| compound | symmetry | functional | mean phonon frequency (Ba) [cm-1] | mean phonon frequency (Ru) [cm-1] | mean phonon frequency (O) [cm-1] | mean phonon frequency (Cl) [cm-1] |
|---|---|---|---|---|---|---|
| Ba5Ru2O9Cl2 | P63/mmc | r2SCAN | 99 | 260 | 379 | 108 |